Calculated properties

| Formula | Symmetry | Theory | Minimum Mg–Pt interatomic distance [Å] | Minimum Y–Zn interatomic distance [Å] |
|---|---|---|---|---|
| ZnPtMgY | F-43m | r2SCAN meta-GGA | 2.92 | 2.92 |